Computed values

When a shorted capacitor of polar (Pca21) Hf0.5Zr0.5O2 (001) between W(110) electrodes (8 cation planes thick, ordered alloy, bcc W strained to fit the film, abrupt single-domain model, polarization counted from cubic fluorite, with 1/2 H added for each outermost cation at its top interface, polarized toward the top interface) is calculated with TASK on r²SCAN+rVV10 geometries (remark: not checked against measurements), the out-of-plane internal field E_int in the film (positive if parallel to the polarization) is 1.9 MV/cm. We ran r²SCAN+rVV10 on the short-circuited Ru(0001)/Pca2_1-ZrO₂(111)/Ru(0001) heterostructure (6 cation planes thick, hcp Ru strained to fit the film, abrupt single-domain model, polarization counted from cubic fluorite, with 1/2 F added for each outermost cation at its top interface, polarized away from the top interface) (remark: not checked against measurements) and found that its out-of-plane internal field E_int in the film (positive if parallel to the polarization) is 1.5 MV/cm.